1. tetragonal (P42/nmc) HfO2 with Ca on 3.12% of the cation sites and Ta on 6.25% of the cation sites, stress-free, one quasi-random Hf29Ta2CaO64 cell: r2SCAN+rVV10 (remark: the tetragonal cell is distorted, and is tetragonal only on average) mean Bader net atomic charge on tantalum 3.03 e, mean Bader net atomic charge on hafnium 2.74 e, mean Bader net atomic charge on calcium 1.59 e, mean Bader net atomic charge on oxygen -1.36 e